First-principles data

Calculations on Na3TaSe4 (I-42m) with HSE yield a theoretical direct band gap of 3.403 eV.

Calculations on LiCd2InSe2S2 (Fmm2) with PET-OMat-S+D3(BJ) (machine-learned potential) yield a formation energy of -0.78 eV/atom.

With r²SCAN, we obtain for Y2ScInO (P4/mmm) an average DOS within approximately ±0.2 eV of the Fermi level of 0.691 states/eV per atom.

Calculations on Sr4Pd4SbAs3 (Imm2) with PET-OMAD-S (machine-learned potential) yield a K0 of 65 GPa.